First-principles data

| crystal | system | theory | remark | Hirshfeld atomic spin moment, Pt [μ_B] | spin moment of the whole cell (N↑ − N↓) [μ_B] |
|---|---|---|---|---|---|
| one Pt atom on free-standing graphene with a divacancy whose 4 rim atoms are alternately substituted by N and O | at its adsorption site | r²SCAN+rVV10 | the spin state depends on the k-mesh | 0.72 | 1 |
| Pt/1T-TiS2 monolayer with one upper-face S monovacancy (one Pt atom, no substrate) | at the transition state for crossing the sheet | r²SCAN+rVV10 | the spin state depends on the k-mesh | 0.24 | 0.95 |
| Pt/1T-ZrS2 monolayer with one upper-face S monovacancy (one Pt atom, no substrate) | adsorbed from below | r²SCAN+rVV10 | the spin state depends on the k-mesh | 0.00 | 0 |
| single Pt atom on suspended 1H-MoS2 monolayer with a nearest opposite-face pair of S vacancies at 6% biaxial tension | at its adsorption site | r²SCAN+rVV10 | the spin state depends on the k-mesh | 0.13 | 0 |